Computed values

- trigonal Mo3Ru6Ni (space group P3m1), +1.5% [1-100] uniaxial strain, lateral dimensions fixed: GGA-PBEsol calculated E_gap 0.00 eV
- ordered W0.5Mo0.5S2, sheet, at the lattice parameters of WMoSe4: HSE06@PBE calculated E_gap 1.34 eV
- cubic sodium tetrathiotantalate (space group I-43m): HSE06@PBE calculated E_gap 3.28 eV
- monoclinic In3P2As (space group Cc), [001] axis strained uniaxially by -0.5%: PBEsol+D3(BJ) calculated E_gap 0.23 eV
- Mg3ZnO4 (space group C2/m): revPBE+D3 calculated E_gap 3.15 eV
- trigonal ordered GaTe0.5Se0.25S0.25 (space group P3m1): HSE06@PBE calculated E_gap 0.47 eV
- trigonal ordered Si0.5Ge0.5 (space group P-3m1): RPBE calculated E_gap 0.20 eV [expt.: Si0.5Ge0.5 (alloy, amorphous): optical gap 1.43 eV (film, hydrogenated a-Si,Ge:H, about 50 at.% Ge, magnetron sputtered, Tauc plot)]
- cubic ScFeS3 (space group Pm-3m): GGA-PBE calculated E_gap 0.00 eV
- trigonal ordered AlP0.5As0.5 (space group P3m1), +3% equibiaxial strain in (0001), other strain components zero: GLLB-SC calculated E_gap 2.85 eV
- ZrSi6C4Ge3 (space group R3m): AM05 calculated E_gap 0.00 eV
- GeSi11 (space group Cm), -1.6% biaxial strain in the (001) plane: GFN1-xTB (tight binding) calculated E_gap 0.26 eV
- trigonal ordered W0.5Mo0.5N (space group P-3m1), biaxial ε_∥ = +1.2%, (0001) plane: r²SCAN calculated E_gap 0.00 eV